DFT results

solid W(C5Me5)(CH2SiMe3)O2 (CH2SiMe3 has SMILES C[Si](C)(C)[CH2-]) (molecular crystal, space group Pnma, 4 formula units per primitive cell) was studied in rev-vdW-DF2, where its average W-O bond distance equals 1.755 Å, its average W-C bond distance equals 2.389 Å, its shortest intermolecular d(H···H) equals 2.07 Å, its nearest C–H distance between neighboring molecules equals 2.64 Å, its nearest O–H distance between neighboring molecules equals 2.53 Å and its nearest W–C distance between neighboring molecules equals 4.00 Å.